Calculated properties

monoclinic BaBiO3 (C2/m), +1.5% uniaxial strain along [001] / r2SCAN / ΔE vs. the undeformed cell: 1.713 meV/atom / uniaxial normal stress (compression negative): 2.349 GPa
Cs1 H3 Sr1 (Pm-3m, #221), +1% [001] uniaxial strain / r2SCAN / ΔE vs. the undeformed cell: 0.133 meV/atom / uniaxial normal stress (compression negative): 0.431 GPa
Co3 Ni4 (R3, #146), sheared by +4.5% between the [1-100] and [0001] axes / PET-OMat-S (machine-learned potential) / ΔE vs. the undeformed cell: 6.033 meV/atom / τ: 4.047 GPa
Sr3Ga3Ge2TaO14 (P321), +3% biaxial strain in the (0001) plane / r²SCAN+D3(BJ) / ΔE vs. the undeformed cell: 11.75 meV/atom / average in-plane stress (tensile positive): 4.486 GPa
Au2 In1 Pd1 (P3m1, #156), -2.25% [11-20] uniaxial strain, lateral dimensions fixed / MACE-MPA-0 (machine-learned potential) / ΔE vs. the undeformed cell: 2.984 meV/atom / uniaxial normal stress (compression negative): -2.379 GPa
Ge2 Nb1 Ta1 Zr2 (Immm, #71), (001) in-plane biaxial strain of +2.4% / r2SCAN / ΔE vs. the undeformed cell: 20.06 meV/atom / average in-plane stress (tensile positive): 6.904 GPa
LaY3Ag4O4 (I4mm), +2% biaxial strain in the (100) plane / MACE-MPA-0 (machine-learned potential) / ΔE vs. the undeformed cell: 6.934 meV/atom / average in-plane stress (tensile positive): 2.762 GPa
Cd3 Mg2 S3 Se2 (Imm2, #44), -0.5% [001] uniaxial strain / MACE-MPA-0 (machine-learned potential) / ΔE vs. the undeformed cell: 0.047 meV/atom / uniaxial normal stress (compression negative): -0.113 GPa